Computed values

At the r²SCAN level, AuPdSb2 (P-3m1, no. 164) shows a states at Fermi level with spin-orbit coupling of 0.39 per eV per atom.
According to r²SCAN, AlNi4U (F-43m, no. 216) has a states at Fermi level with spin-orbit coupling of 0.74 per eV per atom.
According to r2SCAN+rVV10, CrTeSe4 (C2/m, no. 12) has a states at Fermi level with spin-orbit coupling of 0.17 per eV per atom.
At the r2SCAN+U level, Mn2Y2RaO7 (I4/mmm, no. 139) shows a states at Fermi level with spin-orbit coupling of 0.08 per eV per atom.
At the r²SCAN level, Sn6Au3Co (P21/c, no. 14) shows a states at Fermi level with spin-orbit coupling of 0.41 per eV per atom.
According to r²SCAN, Au4La3Si2 (C2/m, no. 12) has a states at Fermi level with spin-orbit coupling of 0.31 per eV per atom.
According to r²SCAN, InAu6Mg5 (Immm, no. 71) has a states at Fermi level with spin-orbit coupling of 0.25 per eV per atom.
At the r²SCAN level, Sn4Ni15Zr (P4/mmm, no. 123) shows a states at Fermi level with spin-orbit coupling of 0.41 per eV per atom.
According to r²SCAN, PtNiTi2 (Pmmn, no. 59) has a states at Fermi level with spin-orbit coupling of 0.43 per eV per atom and a cohesive energy with spin-orbit coupling of 5.44 eV/atom.
According to r2SCAN+rVV10, VMnTe3 (P21/m, no. 11) has a states at Fermi level with spin-orbit coupling of 0.37 per eV per atom.
According to r²SCAN, Sc4Ir2Au (R-3m) has a states at Fermi level with spin-orbit coupling of 0.41 per eV per atom.
At the r²SCAN level, ZnFe3Hf2 (P63/mmc, no. 194) shows a states at Fermi level with spin-orbit coupling of 0.53 per eV per atom and a cohesive energy with spin-orbit coupling of 4.76 eV/atom.
At the r²SCAN level, YIr2In5 (Immm) shows a states at Fermi level with spin-orbit coupling of 0.36 per eV per atom.
According to r²SCAN, Pt2IrCoLa6 (R3, no. 146) has a states at Fermi level with spin-orbit coupling of 0.70 per eV per atom and a cohesive energy with spin-orbit coupling of 5.07 eV/atom.
At the r²SCAN level, La6AuZn2 (Fmmm) shows a states at Fermi level with spin-orbit coupling of 0.80 per eV per atom.
At the r²SCAN level, Ti4CBi2 (Pbam, no. 55) shows a states at Fermi level with spin-orbit coupling of 0.70 per eV per atom.